First-principles data

compound & symmetry & case & method & remark & substitutional energy [eV] \\
\hline
orthorhombic Zr₄RuN₂ & Cmcm & sulfur dopant on a nitrogen site (S_{N}), 1 in 8 & r2SCAN meta-GGA & - & 0.88 \\
monoclinic Y₂ZrO₅ & C2/c & chlorine dopant on an oxygen site (Cl_{O}) (site 3 of 3), 1 in 20 & TPSS & doubtful: it includes the strain energy of another functional's geometry & 4.22 \\
zinc-blende ZnS & - & molybdenum dopant on a zinc site (Mo_{Zn}), 1 in 16 & PET-OMat-S+D3(BJ) (machine-learned potential) & - & 3.12 \\
orthorhombic Ca₂Ir₃NiGe₄ & C222 & indium dopant on a germanium site (In_{Ge}) (site 1 of 3), 1 in 12 & MS2 & doubtful: it includes the strain energy of another functional's geometry & 0.79 \\
monoclinic Cd₅S₃Te₂ & Cm & bromine dopant on a tellurium site (Br_{Te}), 1 in 6 & HSE06 hybrid DFT & doubtful: it includes the strain energy of another functional's geometry & 0.53 \\
tetragonal AgInTe₂ & I4̄2d & beryllium dopant on an indium site (Be_{In}), 1 in 8 & PET-OMAD-S (machine-learned potential) & - & 0.35 \\
tetragonal Cu₂SiSe₄ & I4̄2m & bromine dopant on a selenium site (Br_{Se}), 1 in 20 & DFT (PBEsol) & - & -0.44 \\
rhombohedral YSc₂Pd₄Zn & R3̄m & indium dopant on a zinc site (In_{Zn}), 1 in 4 & MACE-MPA-0 (machine-learned potential) & - & -0.17 \\
monoclinic Ca₃Ag₂Al₉ & C2/m & mercury dopant on an aluminum site (Hg_{Al}) (8-fold site), 1 in 18 & PET-MAD-S 1.6 (machine-learned potential) & - & -0.17 \\
tetragonal Ti₂AlSn & P4/mmm & molybdenum dopant on a titanium site (Mo_{Ti}), 1 in 16 & HSE06 hybrid DFT & doubtful & 0.97 \\
Sr2MgPd3Ge4 & C222 & La substituting for Sr, 1 in 6 & PET-MAD-S 1.6 (machine-learned potential) & - & -0.95 \\
BaPd2Al3 & Cmcm & Ag substituting for Pd, 1 in 8 & PET-MAD-S 1.6 (machine-learned potential) & - & 1.42 \\
Co4GaAl3 & Pmmm & Ge substituting for Al (site 2 of 2), 1 in 12 & rev-vdW-DF2 & doubtful: it includes the strain energy of another functional's geometry & 1.06 \\
monoclinic MgSc₂CSn & P2/m & zinc dopant on a magnesium site (Zn_{Mg}), 1 in 6 & r2SCAN meta-GGA & - & 0.70 \\
tetragonal Ta₄RhCo & P4/mcc & copper dopant on a cobalt site (Cu_{Co}), 1 in 4 & r2SCAN meta-GGA & - & 0.90 \\
wurtzite MgSe & - & calcium dopant on a magnesium site (Ca_{Mg}), 1 in 18 & MACE-MPA-0 (machine-learned potential) & - & -0.92 \\
orthorhombic Ti₃Nb₁₃ & Amm2 & scandium dopant on a titanium site (Sc_{Ti}) (next to 12 Nb and 2 Ti), 1 in 6 & DFT (PBEsol) & - & 0.42 \\
cubic AuSnSb & F4̄3m & germanium dopant on an antimony site (Ge_{Sb}), 1 in 8 & PET-OMat-S (machine-learned potential) & - & 0.22 \\
tetragonal PbSe₂ & I4/mcm & titanium dopant on a lead site (Ti_{Pb}), 1 in 8 & r2SCAN meta-GGA & - & -0.18 \\
tetragonal FePtPdNi₅ & P4/mmm & cobalt dopant on a nickel site (Co_{Ni}) (next to 4 Fe and 8 Ni), 1 in 20 & OFR2 & doubtful: it includes the strain energy of another functional's geometry & 0.12 \\
tetragonal Sc₂Ni₉Ga & P4/mmm & copper dopant on a nickel site (Cu_{Ni}) (site 3 of 4), 1 in 36 & DFT (PBEsol) & - & 0.10 \\
rhombohedral SrSnO₃ & R3̄c & silicon dopant on a tin site (Si_{Sn}), 1 in 8 & MACE-MPA-0 (machine-learned potential) & - & -1.97 \\
tetragonal CaMg₂Au₂ & I4/mmm & cadmium dopant on a magnesium site (Cd_{Mg}), 1 in 10 & r2SCAN-L & doubtful: it includes the strain energy of another functional's geometry & 0.28 \\
tetragonal W₂Rh₉Zn & P4/mmm & gallium dopant on a zinc site (Ga_{Zn}), 1 in 4 & r2SCAN meta-GGA & - & -0.69 \\
cubic Rb₂NaCuF₆ & Fm3̄m & zinc dopant on a copper site (Zn_{Cu}), 1 in 4 & r2SCAN meta-GGA & doubtful: two programs disagree under PBEsol & -0.55 \\
rhombohedral Ga₄P₃As & R3m & silicon dopant on a gallium site (Si_{Ga}) (site 6 of 8), 1 in 24 & HSE06 hybrid DFT & - & 1.84 \\
orthorhombic Hf₂O & Pnnm & selenium dopant on an oxygen site (Se_{O}), 1 in 8 & r2SCAN+D3(BJ) & - & 5.12 \\
hexagonal Mg₉Si₅ & P6₃/m & gold dopant on a magnesium site (Au_{Mg}) (4-fold site), 1 in 18 & AM05 & doubtful: it includes the strain energy of another functional's geometry & -0.29 \\
tetragonal MgRuNi₂C & P4/mmm & cobalt dopant on a ruthenium site (Co_{Ru}), 1 in 6 & r2SCAN meta-GGA & - & 0.38 \\
WMoS4 & - & Sc substituting for Mo in a sheet, 1 in 6 & HSE06 hybrid DFT & doubtful: it includes the strain energy of another functional's geometry & 0.66 \\
trigonal Pb₆SSe₂Te₃ & P3m1 & gallium dopant on a lead site (Ga_{Pb}) (site 1 of 6), 1 in 18 & r2SCAN meta-GGA & doubtful: a missing or small moment may come from starting with too little spin, or none & 1.31 \\
hexagonal MgLa₃AlS₇ & P6₃ & selenium dopant on a sulfur site (Se_{S}) (site 3 of 3), 1 in 14 & HSE06 hybrid DFT & doubtful: it includes the strain energy of another functional's geometry & 0.38 \\